DFT results

* Al₆ZrTi₂ [P6/mmm, No. 191]: revTPSS mean atomic volume 16.5 Å3/atom
* alpha′-InAg₃, +3.38% shear strain between [001] and [110]: DFT (r2SCAN) density of states within about 0.2 eV of the Fermi energy 0.289 states/eV per atom, mean Fermi speed 12.62 10⁵ m/s, tangential stress 0.783 GPa
* Sn₂MgAs₂ [Cmc2₁, No. 36]: DFT (PBEsol) (remark: without LO-TO splitting) highest Γ-point phonon frequency 240 cm^-1
* Pt₆Sc₂YCa₃ [C2, No. 5]: SevenNet-l3i5 (machine-learned potential) Hill shear modulus 24.64 GPa, Hill Young's modulus EH 67.94 GPa, max. Γ phonon freq. (computed cell) 215.5 cm^-1, alloy formation enthalpy from the Amm2 parent compounds CaYPt₂ and CaScPt₂ -1.663 meV atom⁻¹, isotropic Poisson ratio (VRH) 0.379, polycrystalline longitudinal sound velocity 3.657 km s⁻¹
* Ni₂BaP₂ [I4/mmm, No. 139], +3.6% biaxial strain in the (001) plane: HSE12 density of states within about 0.2 eV of the Fermi energy 0.440 states/eV per atom, E(ε) − E(0) 24.72 meV atom⁻¹, mean in-plane stress (negative in compression) 4.737 GPa
* Ba₂SeH₂ [I4/mmm, No. 139], +1% biaxial strain in the (100) plane: r2SCAN+D3(BJ) mean atomic volume 24.3 Å3/atom
* Pd3AlGa2O6 [C2/m]: PBEsol+DMFT calculated bandgap energy 0.00 eV
* PdMoHf₂ [P4/mmm, No. 123]: hybrid DFT (HSE06) mean atomic volume 18.2 Å3/atom
* Al₂InPAs₂ [P3m1, No. 156]: PET-OMAD-S (machine-learned potential) (remark: without LO-TO splitting) highest Γ-point phonon frequency 412 cm^-1
* Zn₂CdHgTe₄ [P4̄m2, No. 115]: PET-OMat-S (machine-learned potential) incompressibility 38 GPa
* CsCl-type KH [Pm-3m], +2.4% biaxial strain in the (001) plane: DFT (r2SCAN) crystal density 1.660 g cm⁻³, perpendicular strain ε⊥ along the (001) normal 0.376 % [experiment: unstrained KH (Fm-3m): density = 1.4 g/cm³]
* Ru₂Ti₂C₃ [C2/m, No. 12]: MACE-MPA-0 (machine-learned potential) ΔEf -0.37 eV/atom
* PdPtHf₂ [Cmmm, No. 65]: TM mean atomic volume 17.8 Å3/atom
* CaBa₃Te₄ [Cmmm, No. 65], +1% biaxial strain in the (001) plane: mBEEF E(ε) − E(0) 1.358 meV atom⁻¹, mean in-plane stress (negative in compression) 0.569 GPa
* SnAl₇Ba₂ [P4̄m2, No. 115]: DFT (PBEsol) mean atomic volume 23.8 Å3/atom
* BiNbTi₂ [P4/mmm, No. 123]: DFT (PBEsol) density of states within about 0.2 eV of the Fermi energy 0.783 states/eV per atom, mean Fermi speed 3.227 10⁵ m/s, Hill shear modulus 63.89 GPa, Hill Young's modulus EH 164.2 GPa, elastic constant C11 205.9 GPa, elastic constant C12 97.41 GPa
* Hf₃ScN₂S₂ [P3m1, No. 156]: hybrid DFT (HSE06) density of states within about 0.2 eV of the Fermi energy 0.300 states/eV per atom
* FeAgNaBr₄ [P2/m, No. 10]: optB88-vdW net magnetization 0.57 μB per atom
* Na2ZrCl6 [I4/m]: DFT (PBEsol) (remark: doubtful) harmonic mean of the directional hole effective masses 2.122 m_e
* manganese aluminum boride MAB phase, +2% uniaxial strain along [100], other dimensions held: hybrid DFT (HSE06) net magnetization 0.20 μB per atom
* Ga₅InB₂P₈ [R3m, No. 160]: hybrid DFT (HSE06) ΔEf -0.25 eV/atom
* In₈Au₃Ni [Pm3̄m, No. 221]: DFT (r2SCAN) ΔEf -0.28 eV/atom
* Ba₄SeSH₄ [Cmmm, No. 65]: optB88-vdW speed of sound (shear waves, polycrystal) 1.959 km s⁻¹, θD from elastic constants 225.3 K
* FeLiBr₄ [I4̄, No. 82]: HISS harmonic mean of the directional hole effective masses 1.311 m_e, Hill shear modulus 2.56 GPa, Hill Young's modulus EH 6.30 GPa, elastic constant C11 6.21 GPa, elastic constant C12 0.72 GPa, elastic constant C13 4.09 GPa